{"formula": "As2 Mg1 Se4", "sg": "R-3m, no. 166", "xc": "r2SCAN+rVV10", "formation energy [eV/atom]": -0.5}
{"formula": "K1 Pb2 Pt2", "sg": "C2/m, no. 12", "xc": "DFT-r2SCAN", "formation energy [eV/atom]": -0.3}
{"formula": "Mo1 S8 Ta3", "sg": "Cm, no. 8", "xc": "r2SCAN+rVV10", "formation energy [eV/atom]": -1.1}
{"formula": "Al3 Hf2 Zn1", "sg": "P6_3/mmc, no. 194", "xc": "DFT-r2SCAN", "formation energy [eV/atom]": -0.5}